Simulation summary

Formula, Case, Method, Remark, Result
aqueous-phase Sc–N bond scission by HF + H3O⁺ in the ScN model cluster Sc(OH)2(H2O)-NHSc(OH)2(H2O), "3 further explicit waters, etchant at 1 mol/L, its parts already together, a path on which the metal first binds the new group", ωB97M-V/SMD//B3LYP-D4, "this method missed its lab check; includes the metal's uptake of water; the metal may hold too few waters; forms with a further bridge, which can be much lower, were left out", "relative electronic energy of TS1 (Sc–F bond forming, separated reactants = 0) -242.1 kJ/mol; electronic energy of TS2 (Sc-N bond cleavage and H transfer) relative to the separated reactants -234.9 kJ/mol; E_el(product complex) − E_el(separated reactants) -351.1 kJ/mol"
the aqueous cleavage of the Al-N bond of Al(OH)2(H2O)-NHAl(OH)2(H2O) (a cluster model of AlN) by H2PO4⁻, "3 further explicit waters, etchant at 1 mol/L, a path on which the metal first binds the new group", ωB97M-V/SMD//B3LYP-D4, "this method missed its lab check; includes the metal's uptake of water; the metal may hold too few waters; forms with a further bridge, which can be much lower, were left out", "relative electronic energy of TS1 (Al–O bond forming, separated reactants = 0) -85.3 kJ/mol; E_el(product complex) − E_el(separated reactants) -166.2 kJ/mol"
aqueous cleavage of the Ge-O bond of GeH(GeH3)2-OH (a cluster model of germanium) by acid hydrolysis with H3O⁺, "3 further explicit waters, etchant at 1 mol/L, associative path", ωB97M-V/SMD//B3LYP-D4, "this method missed its lab check; no saddle was found, so a constrained structure stands in for it", "relative electronic energy of TS1 (Ge–O bond forming, separated reactants = 0) -35.7 kJ/mol; relative electronic energy of TS2 (Ge-O scission, separated reactants as zero) -37.0 kJ/mol"
the aqueous cleavage of the Si-Ge bond of SiF3-Ge(SiH3)3 (a cluster model of SiGe) by HF2⁻, "3 further explicit waters, etchant at 1 mol/L, associative path", ωB97M-V/SMD//B3LYP-D4, this method missed its lab check; the vibrations don't confirm a saddle, "relative electronic energy of TS1 (Si–F bond forming, separated reactants = 0) -41.8 kJ/mol"
reaction of H3PO4 with Si(OH)3–OSiH3 (model compound for SiO2) that cleaves the Si–O linkage in aqueous solution, "2 further explicit waters, etchant at 1 mol/L, associative path", ωB97M-V/SMD//B3LYP-D4, this method missed its lab check; a structure keeps a stray imaginary mode, "relative electronic energy of TS1 (Si–O bond forming, separated reactants = 0) -16.4 kJ/mol; INT2 (adduct) electronic energy relative to infinitely separated reactants -5.5 kJ/mol"
oxidation of the Ga–As bond in the GaAs cluster model Ga(OH)2(H2O)-AsH2 by HO2⁻ in water, "3 further explicit waters, etchant at 1 mol/L, multistep oxidation", ωB97M-V/SMD//B3LYP-D4, "this method missed its lab check; probably too high, as this functional overestimates saddles with a long O-O bond; includes the metal's uptake of water; the metal may hold too few waters", electronic energy of the first transition state relative to the separated reactants (As-O forms and O-O breaks) -2.9 kJ/mol
solution-phase oxidation of the Ge-Ge linkage of Ge(GeH3)2(OH)-GeH3 (a molecular cluster representing germanium) by CH3C(O)OOH together with HF in water, "3 further explicit waters, etchant at 1 mol/L, its parts already together, multistep oxidation", ωB97M-V/SMD//B3LYP-D4, "this method missed its lab check; no saddle was found, so a constrained structure stands in for it", electronic energy of the first saddle point (Ge–O bond making with H transfer) relative to the separated-reactant asymptote -9.7 kJ/mol